PdTi electrode on a-Al₂O₃; r²SCAN (remark: a learned potential made the glass; this method failed a lab check: effective work function on HfO₂); effective work function: 4.000 eV
TiN(001) on ZrSiO4(100) (zircon structure); r²SCAN+rVV10 (remark: this method failed a lab check: a work of adhesion's change between two substrates); work of separation: 0.76 J/m²; work of adhesion (at most twice the metal's surface energy): 0.76 J/m²; contact angle: 125 degrees
ZnGa₂Se₄(100) [I-4] with a FePt(001) [P4/mmm] overlayer; r²SCAN+rVV10 with HSE06 band edges (remark: this method failed a lab check: a barrier's change between two metals on one substrate); electron barrier: 1.52 eV; hole barrier: 0.91 eV
LaCu₂(10-11) [P6/mmm]/MoSe₂(0001) [P6₃/mmc] stack; r²SCAN+rVV10; shortest distance across: 2.51 Å; interface dipole: -1.23 eV